Calculations on a substitutional sulfur impurity neighboring a substitutional bismuth impurity in Ge (lowest formation energy configuration for each q) with HSE06 yield a (1+/1-) level relative to the valence band maximum of 0.68 eV, a pressure coefficient of the (+1/-1) charge transition level with respect to the valence band edge of 0 meV/GPa and a rate of change with pressure of E$_C$ − E$_T$ for the (+1/-1) level of 50 meV/GPa.
With r2SCAN, we obtain for cleavage on the (110) plane of VC (Fm-3m) (with a stepped cut in a cell of 4.14 × 5.86 Å) (remark: not checked against measurements; r2SCAN probably overstates the clean faces' magnetism; the slab has begun to turn into another phase) a relaxed cleavage energy (sum over both faces, most stable structure found in r2SCAN) of 4.47 J/m2.